Computed values

Compound	Symmetry	Theory	Result
Mg2CdTeSe2	No. 36	the study of doping limits (r2SCAN+rVV10, against HSE06's band edges)	n-type doping limit below the conduction band minimum -0.08 eV; p-type doping limit relative to the valence band maximum 0.13 eV; higher of the two doping limits, each measured into the gap from its band edge 0.13 eV
Zn3BeS4	No. 160	the study of doping limits (r2SCAN+rVV10, against HSE06's band edges)	n-type doping limit below the conduction band minimum 1.00 eV; p-type doping limit relative to the valence band maximum -0.38 eV
Ca3MgSe4	No. 123	the study of doping limits (r2SCAN+rVV10, against HSE06's band edges)	n-type doping limit below the conduction band minimum 0.10 eV
chalcopyrite CuGaTe2	No. 122	the study of doping limits (r2SCAN+rVV10, against HSE06's band edges)	n-type doping limit below the conduction band minimum 0.76 eV; p-type doping limit relative to the valence band maximum -0.41 eV; lower of the n-type and p-type doping limits -0.41 eV
SnO2	P-3m1	the study of doping limits (r2SCAN+rVV10, against HSE06's band edges)	n-type doping limit below the conduction band minimum -1.52 eV; p-type doping limit relative to the valence band maximum 1.68 eV
spinel Dy2CdS4	-	the study of doping limits (r2SCAN, against HSE06's band edges)	n-type doping limit below the conduction band minimum -0.80 eV; p-type doping limit relative to the valence band maximum 0.61 eV
Cd4ZnO5	R3m	the study of doping limits (r2SCAN, against HSE06's band edges)	n-type doping limit below the conduction band minimum -2.12 eV; p-type doping limit relative to the valence band maximum 0.78 eV; lower of the n-type and p-type doping limits -2.12 eV
In3AlP4	P-43m	the study of doping limits (r2SCAN, against HSE06's band edges)	n-type doping limit below the conduction band minimum -0.449 eV; p-type doping limit relative to the valence band maximum -0.15 eV
CdAlSbS	No. 160	the study of doping limits (r2SCAN, against HSE06's band edges)	n-type doping limit below the conduction band minimum -0.02 eV; p-type doping limit relative to the valence band maximum 0.17 eV
orthorhombic CaSnO3	-	the study of doping limits (r2SCAN, against HSE06's band edges)	n-type doping limit below the conduction band minimum -0.32 eV; p-type doping limit relative to the valence band maximum 1.48 eV; lower of the n-type and p-type doping limits -0.32 eV
PbGeS2	No. 26	the study of doping limits (r2SCAN, against HSE06's band edges)	n-type doping limit below the conduction band minimum 0.40 eV
WSeS	No. 164	the study of doping limits (r2SCAN+rVV10, against HSE06's band edges)	n-type doping limit below the conduction band minimum -1.00 eV
3C-SiC	F-43m	the study of doping limits (r2SCAN, against HSE06's band edges)	n-type doping limit below the conduction band minimum -2.34 eV; p-type doping limit relative to the valence band maximum -0.60 eV
SrPrCuSe3	Pnma	the study of doping limits (r2SCAN+rVV10, against HSE06's band edges)	n-type doping limit below the conduction band minimum 0.39 eV; p-type doping limit relative to the valence band maximum 0.39 eV
Cd2ZnSe3	No. 44	the study of doping limits (r2SCAN, against HSE06's band edges)	n-type doping limit below the conduction band minimum -0.74 eV; p-type doping limit relative to the valence band maximum -0.26 eV; lower of the n-type and p-type doping limits -0.74 eV
Bi14O20(SO4)	Cm	the study of doping limits (r2SCAN, against HSE06's band edges)	n-type doping limit below the conduction band minimum 1.15 eV; p-type doping limit relative to the valence band maximum 1.39 eV
wurtz-stannite Cu2CdSiS4	-	the study of doping limits (r2SCAN, against HSE06's band edges)	n-type doping limit below the conduction band minimum 0.96 eV; p-type doping limit relative to the valence band maximum 0.12 eV
spinel MgSc2Te4	-	the study of doping limits (r2SCAN, against HSE06's band edges)	n-type doping limit below the conduction band minimum -0.33 eV; p-type doping limit relative to the valence band maximum -0.30 eV; lower of the n-type and p-type doping limits -0.33 eV
Zn3(AsO4)2	No. 14	the study of doping limits (r2SCAN, against HSE06's band edges)	n-type doping limit below the conduction band minimum 0.53 eV; p-type doping limit relative to the valence band maximum 1.45 eV
KGe3P3	No. 26	the study of doping limits (r2SCAN, against HSE06's band edges)	n-type doping limit below the conduction band minimum 0.41 eV; p-type doping limit relative to the valence band maximum 0.89 eV; lower of the n-type and p-type doping limits 0.41 eV
chalcopyrite CdGeP2	-	the study of doping limits (r2SCAN, against HSE06's band edges)	n-type doping limit below the conduction band minimum 0.013 eV; p-type doping limit relative to the valence band maximum -0.07 eV
CuGa2AsSe2	I-4m2	the study of doping limits (r2SCAN, against HSE06's band edges)	n-type doping limit below the conduction band minimum 0.02 eV; p-type doping limit relative to the valence band maximum -0.13 eV; higher of the two doping limits, each measured into the gap from its band edge 0.02 eV
LiScTeSe	No. 156	the study of doping limits (r2SCAN+rVV10, against HSE06's band edges)	n-type doping limit below the conduction band minimum 0.234 eV; p-type doping limit relative to the valence band maximum -0.08 eV
Ag2CdSiTe4	I-42m	the study of doping limits (r2SCAN+rVV10, against HSE06's band edges)	n-type doping limit below the conduction band minimum 0.66 eV; p-type doping limit relative to the valence band maximum 0.09 eV